Calculated properties

Compound	Space group	Method	Remark	Excess enthalpy over a mechanical mixture of I-42d NaAlSe2 and I-42d AuAlSe2 [meV atom⁻¹]
NaAuAl2Se4	#82	DFT (PBEsol)	doubtful: the cell and its end members may not have kept one structure	21.41